Simulation summary

formula	symmetry	functional	result
MoCoB	Pnma	r2SCAN	per-axis rms displacement of Mo atoms from equilibrium at 298 K 0.048 Å; per-axis rms displacement of Co atoms from equilibrium at 298 K 0.051 Å; per-axis rms displacement of B atoms from equilibrium at 298 K 0.066 Å
Cs2PtI6	Fm-3m	r²SCAN+rVV10	per-axis rms displacement of Cs atoms from equilibrium at 298 K 0.173 Å; per-axis rms displacement of Pt atoms from equilibrium at 298 K 0.124 Å; per-axis rms displacement of I atoms from equilibrium at 298 K 0.164 Å